Computed values

Crystal & Symmetry & Theory & Result \\
\hline
tetragonal Ba$_2$CoSbO$_6$ & I4/mmm & r²SCAN+U & conduction-band effective mass parallel to the ab plane 13 mₑ; conduction-band effective mass along c 5.2 mₑ \\
NaGaCr2O8 & C2/m & DFT (r2SCAN) & effective electron mass at 20° to the a direction 2.0 mₑ; electron effective mass along the b axis 3.6 mₑ; electron effective mass along a direction 20° from the reciprocal axis c* 3.7 mₑ \\
orthorhombic YInTe$_2$ & Amm2 & r²SCAN+rVV10 & electron effective mass along a 0.031 mₑ; electron effective mass along the b axis 0.27 mₑ; conduction-band effective mass along c 2.4 mₑ \\
rhombohedral Na$_4$HgP$_2$ & R$\bar{3}$m & r²SCAN+rVV10 & conduction-band effective mass parallel to the ab plane 0.60 mₑ; conduction-band effective mass along c 1.1 mₑ \\
monoclinic C$_{16}$H$_{16}$N$_2$O$_4$Se & C2/c & r²SCAN+rVV10 & electron mass 5° off the c-axis 10 mₑ \\
triclinic K$_6$Fe$_3$Br$_{14}$ & P1 & r²SCAN+U+rVV10 & electron effective mass along a 21 mₑ \\
orthorhombic UNb$_3$O$_{10}$ & Fddd & r²SCAN+U & conduction-band effective mass along c 0.82 mₑ; electron effective mass along the b axis 1.4 mₑ; electron effective mass along a 1.9 mₑ \\
triclinic Zr$_2$ON$_2$ & P1 & DFT (r2SCAN) & effective electron mass at 10° to the [110] direction 0.62 mₑ; effective electron mass at 13° to the [1$\bar{1}$$\bar{1}$] direction 0.70 mₑ; electron effective mass along a direction 22° from the reciprocal axis c* 0.80 mₑ \\
orthorhombic BaBi$_2$O$_6$ & Fddd & DFT (r2SCAN) & conduction-band effective mass along c 0.46 mₑ; electron effective mass along a 0.50 mₑ; electron effective mass along the b axis 0.51 mₑ \\
K3TlCl4 & I4/mmm & r²SCAN+rVV10 & conduction-band effective mass parallel to the ab plane 0.45 mₑ; conduction-band effective mass along c 3.0 mₑ \\
monoclinic K$_2$PbPuTe$_4$ & P2/m & r²SCAN+rVV10 & electron mass 14° off the c-axis 16 mₑ; electron effective mass along the b axis 19 mₑ; electron eff. mass (14° off the (100) normal) 34 mₑ \\
C2H6AlCl3Se & Pbcm & r²SCAN+rVV10 & conduction-band effective mass along c 1.0 mₑ; electron effective mass along a 1.4 mₑ; electron effective mass along the b axis 1.5 mₑ \\